Simulation summary

Formula  Space group  Case  Functional  Result
wurtzite AlN  P63mc  Mn on Al's site, charge +2, spin 1, about C3v symmetry  hybrid DFT (HSE06)  total spin population on the Al atoms 0.07 electrons; total spin population on the Mn atoms 2.21 electrons; total spin population on the N atoms -0.28 electrons
alpha-Al2O3  -  niobium substituting for aluminum, charge -1, spin 3/2, about C3 symmetry  DD-PBE0 on HSE06 geometries  total spin population on the Al atoms 0.10 electrons; total spin population on the Nb atoms 2.21 electrons; total spin population on the O atoms 0.69 electrons